DFT results

tetragonal lanthanum dicarbide (I4/mmm, #139), neutral oxygen in an interstitial position (O<sub>i</sub>), supercell of 24 atoms
functional: DFT (PBE)
density of states within about 0.4 eV of the Fermi level: 0.272 states/eV per atom

trigonal TaSi<sub>4</sub>C<sub>5</sub> (P3m1, #156)
functional: DFT (PBE)
density of states within about 0.4 eV of the Fermi level: 0.213 states/eV per atom